Formula, Space group, Functional, Volume-normalised absorption cross-section of a small spherical particle in water over 400–700 nm [μm²/μm³], Volume-normalised absorption cross-section of a small spherical particle in water over 700–1350 nm [μm²/μm³]
Ca3LaSi8, P-4m2, r²SCAN, 19, 5.7
Sr2CaAgN, P4/mmm, r2SCAN+rVV10, 18, 24
Mg3NiPd2Ga3, P-62m, r²SCAN, 19, 3.2
Y4As2TeSe, P2/m, r2SCAN+rVV10, 9.2, 21
SrPd3In2, P6/mmm, r²SCAN, 26, 5.0
Sc3Zr3MnAs2, P-62m, r²SCAN, 16, 5.2
La6RhIr2N, R3, r²SCAN, 14, 6.7
PdAg, Pmmn, r²SCAN, 20, 5.8
YHfAu6, Pmm2, r²SCAN, 20, 5.9
Ni4Cu3Ge, Pmma, r²SCAN, 20, 4.4
Mg3Ir5B2, P4/mbm, r²SCAN, 21, 6.3
TiNi15Si4, P4/mmm, r²SCAN, 14, 2.4